Calculations on S-decorated O vacancy near the interface of amorphous HfO2 on amorphous InGaZn4O7 (within non-crystalline HfO2, 0.2 Å from interface no. 1) with r2SCAN (remark: one site in one model; one charge is only metastable; includes a wider rearrangement of the stack; the same calculation in HSE06 missed its lab check) yield a Fermi level above the amorphous InGaZn4O7 VBM at which charge states +4 and +3 have equal formation energy of 2.05 eV, a Fermi level above the amorphous InGaZn4O7 VBM at which charge states +4 and 0 have equal formation energy of 1.40 eV and a Fermi level above the amorphous InGaZn4O7 VBM at which charge states +2 and +1 have equal formation energy of 1.88 eV.
Calculations on a surface Cl atom (bonded to Hf of the adsorbate; 3.2 Å above the adsorbate-free surface's top heavy atom) beside reacted HfI4 (split into ClHfI3 (with Cl from the slab, with no bond to the surface) and I (on Si)) on Si(100)-(2×1), with one Cl on each dimer atom (coverage 0.85 per nm²) with HSE06 ΔSCF on r²SCAN+rVV10 geometries (remark: its lab check passed, but had no case like this; other products may be lower) yield a Cl 2p3/2 core-electron binding energy (CEBE) from the adsorbate-free substrate's vacuum level on a scale anchored to one measured line of 204.81 eV.
With r²SCAN ΔSCF on r²SCAN+rVV10 geometries, we obtain for a Cl atom (bonded to Hf; accepting an H bond from O; Cl-Hf 2.50 Å) of intact adsorbed HfCl4 on Al2O3 (amorphous, 7.2 surface OH per nm²) (at a coverage of 0.90/nm²) (remark: not checked against measurements; one small patch, and a learned potential made the glass; the surface is metastable, as it has a lower form; a bond of the surface opens) a Cl 2p3/2 core-level shift with respect to Hf-bound Cl in gaseous HfCl4 of -2.67 eV, an initial-state term of ΔEB(Cl 2p3/2) relative to Cl attached to Hf in HfCl4 gas of -1.69 eV and a final-state relaxation contribution to the Cl 2p3/2 chemical shift from chlorine bonded to hafnium in the free HfCl4 molecule of -0.98 eV.
Calculations on an adlayer of CH3O on Al-terminated Al3Ti(110) (1.4 nm² cell) with optB88-vdW//rev-vdW-DF2 (remark: not checked against measurements; the surface itself rearranges; at best metastable in rev-vdW-DF2) yield an integral formation energy per adsorbate at 10.7 nm⁻² coverage, vs. CH4(g), H2O(g) and H2(g) of -0.27 eV.
Calculations on the reaction WO2Cl2* + Si* → WO2Cl* + SiCl* on W(110) with harmonic transition-state theory on optB88-vdW//rev-vdW-DF2 (remark: the same calculation in rev-vdW-DF2 missed its lab check on barriers) yield a lg(k_rev/s⁻¹) at 300 °C, site-normalised, unit coverages of 7.5.
With HSE06 on r²SCAN+rVV10 geometries, we obtain for layered hexagonal (held flat) AlN with Zn on 25% of the cation sites and Hf on 25% of the cation sites (stress-free, one quasi-random Al24Zn12Hf12N48 cell) (remark: not checked against measurements) an energy difference from the wurtzite phase, E − E_wurtzite of 112.9 meV per formula unit.
Calculations on the reaction CF3C(O)2CHC(CF3)O* → hfac* + O* on Rh(111) (hfac: hexafluoroacetylacetonate) with rev-vdW-DF2 yield a C-O bond length in the transition state (breaking bond) of 1.69 Å, a magnitude of the imaginary frequency at the transition state in the rigid-slab approximation of 268 1/cm, a Q_ads^TS (Bader, net) of -1.52 e and a ZPE correction to the forward barrier of -0.05 eV.
Calculations on Pca2₁ Hf0.5Zr0.5O2 with La on 12.5% and Nb on 12.5% of the cation sites (zero stress, single Hf12Zr12La4Nb4O64 SQS cell, homogeneous polarization switching with polar and spacer layers interchanged) with r²SCAN+rVV10 (remark: this method missed its lab check; real films switch at far lower fields) yield an Ec,int from the path's maximum slope, forward direction of 4.1 MV/cm and an intrinsic coercive field for backward switching, from the steepest slope of the energy path of 7.3 MV/cm.
Calculations on the gas-phase abstraction TaCl5 + SiCl3 → TaCl4 + SiCl4 with PW6B95-D3(BJ)//ωB97X-D3(BJ) (remark: the same calculation in ωB97M-V missed its lab check on transition metals' reaction enthalpies; strong spin-orbit coupling is left out) yield an enthalpy of reaction at 298 K of -95.9 kJ/mol.
With ωB97M-V//ωB97X-D3(BJ), we obtain for gaseous SnCpCl3 (name: trichloro(cyclopentadienyl)tin) a C 2p character of the vertically ionized orbital of 97 % and a √⟨r²⟩ of the orbital emptied upon vertical ionization of 1.7 Å.
With rev-vdW-DF2, we obtain for Cu(dmap)2 adsorbed on Al-terminated θ-CuAl2(001) (dmap: 1-dimethylamino-2-propoxide) (remark: this method missed its lab check) an adsorption energy ΔE_ads (exothermic negative) of -4.59 eV and a formation energy (reference states: Cu(s), CH4(g), H2O(g), NH3(g), H2(g)) of 5.94 eV.
With transition-state theory on ωB97M-V//r²SCAN+rVV10, we obtain for MoOCl4 adsorbed on hydroxylated monoclinic ZrO2(-111) facet bearing 4.5 bridging OH groups per square nanometer (surface cell area 1.33 nm²) (remark: not checked against measurements; includes a rearrangement of the surface) an Arrhenius activation energy of molecular desorption at 250 °C of 2.56 eV, a log10 of the first-order rate constant for molecular desorption in s⁻¹ at 150 °C of -12.2, a log10 of the first-order rate constant for molecular desorption in s⁻¹ at 250 °C of -6.4, a log10 of the first-order rate constant for molecular desorption in s⁻¹ at 350 °C of -2.4 and a log10 of the first-order rate constant for molecular desorption in s⁻¹ at 450 °C of 0.4.
Calculations on Sc-substituted wurtzite AlN (27.1% cation-site substitution) ((0001) monodomain film, in-plane biaxial strain -1%, a single quasi-random Al35Sc13N48 configuration) with LDA (remark: not checked against measurements) yield a d33,eff of a clamped film along the film normal of 8.50 pm/V.
Calculations on a Si dangling bond (backed by three Si, a model of the Pb1 centre) with added Br near the interface of SiO2/Si(001) (distance from interface 2 into the Si: 0.7 Å) with HISS (remark: one site in one model; shallow levels aren't counted; a lower structure may be missing) yield a q for all EF within the Si band gap of 0.00 e.
With HSE06 ΔSCF on r²SCAN+rVV10 geometries, we obtain for an N atom (bonded to 2 C and Si, and to Hf of the surface) of intact adsorbed SiMe3(NMe2) on hydroxyl-covered monoclinic HfO2(-111) with OH densities of 2.3 nm⁻² (terminal) and 2.3 nm⁻² (bridging) (at a coverage of 0.76/nm²) (remark: its lab check passed, but had no case like this) a N 1s core-electron binding energy (CEBE) from the adsorbate-free substrate's vacuum level on a scale anchored to one measured line of 404.21 eV.
Calculations on a Mo atom (in a molecule with no bond to the surface; bonded to 6 C) of intact adsorbed Mo(CO)6 on SiO2 (amorphous, 4.1 surface OH per nm²) (at a coverage of 0.69/nm²) with PBEsol ΔSCF on r²SCAN+rVV10 geometries (remark: not checked against measurements; one small patch, and a learned potential made the glass; the surface is metastable, as it has a lower form; less sure for a transition metal in a compound) yield a core-level Mo 3d5/2 binding-energy shift (relative to Mo bonded to 6 C in gaseous hexacarbonylmolybdenum) of -0.56 eV.
Calculations on an isolated system of one neutral silicon atom and one neutral bromine atom (lowest-energy electronic solution found, classical scattering integral over the repulsive part of the pair potential, Br impact on Si at rest, energy as E_lab) with scalar-relativistic r²SCAN (remark: not checked against measurements) yield a cross-section for nuclear stopping at an energy of 385 eV of 540 eV Å², a cross-section for nuclear stopping at an energy of 1154 eV of 911 eV Å², a cross-section for nuclear stopping at an energy of 3845 eV of 1500 eV Å² and a cross-section for nuclear stopping at an energy of 11535 eV of 2080 eV Å².
With r²SCAN+rVV10 with HSE06 band edges, we obtain for C on As's site in In3AlAs4 (P-43m) (an ordered alloy) (remark: this method missed its lab check) a q_max (stable charge states) of 0.00 e and a lowest stable net charge of -1 e.
Calculations on NO adsorbed on the bare (111) facet of Ni (adsorbed without dissociation, 1.20/nm²) with r²SCAN+rVV10 yield a shortest adsorbate–surface N–Ni distance of 1.85 Å and a largest change in nitrogen-oxygen bond length on adsorption of 0.058 Å.
Calculations on an α-In2Se3-type Ga2Se3 monolayer (at +4% biaxial strain, uniform polarization reversal at fixed lattice, starting with the fourfold metal below and sixfold above, s is the path length over all atoms) with r²SCAN+rVV10 (remark: not checked against measurements) yield a height of the middle anion above the metals' mean at s = 2.17 Å of 0.04 Å and a height of the middle anion above the metals' mean at s = 2.46 Å of 0.00 Å.
With ωB97M-V/SMD//B3LYP-D4, we obtain for H3O⁺-assisted Si–O bond cleavage by HF in the low-k organosilicate cluster model Si(OSiH3)(CH3)2-OSiH3 in aqueous solution (direct reaction with 1 M pre-associated etchant without forming an adduct, 3 extra explicit solvent waters) (remark: this method missed its lab check) an electronic energy of the entrance-channel complex relative to the separated-reactant asymptote of -37.0 kJ/mol, an electronic energy of the transition state relative to the separated reactants (Si-F forms, Si-O breaks and 3 H transfers) of 13.3 kJ/mol and a relative electronic energy of the product complex (separated reactants set to zero) of -55.7 kJ/mol.
With r²SCAN ΔSCF, we obtain for a Zn atom (with a share of the trapped electrons; neighbours O at 1.94, 1.99 and 2.03 Å; nearest metal In at 2.56 Å; 1.8 Å from the defect) at an O vacancy (charge 0; the missing O was bonded to 2 In and 2 Zn; nearest metals Zn at 1.8 Å, In at 1.9 Å, Zn at 2.2 Å, In at 2.5 Å and In at 2.9 Å) in amorphous In-Ga-Zn oxide (In:Ga:Zn = 2:1:2) (remark: not checked against measurements; a learned potential made the glass; it may ionize in a larger cell) a zinc 2p core-level binding energy minus its mean value in the film without defects of -0.18 eV.
With CCSD(T)//ωB97X-D3(BJ), we obtain for the gas-phase dissociative ionization e⁻ + Hf(NEtMe) → Hf⁺ + NEtMe + 2 e⁻ (remark: not checked against measurements; an atom's spin-orbit lowering may be too small) a thermochemical threshold at 0 K of 10.42 eV.
Calculations on a Ga atom (bonded to 4 O; 2.91 Å from the defect) at an O vacancy holding two H (charge 0; as two H on metals; the missing O was bonded to 3 In and 1 Ga; nearest metals Ga at 1.9 Å, In at 2.2 Å, In at 2.3 Å, In at 2.5 Å and In at 3.4 Å) in In-Ga-O in the amorphous phase (In:Ga at. ratio 2:1) with HSE06 on r²SCAN geometries (remark: such values missed their lab check; a learned potential made the glass) yield a quadrupole interaction constant C_Q of the ⁷¹Ga nucleus of 19.8 MHz.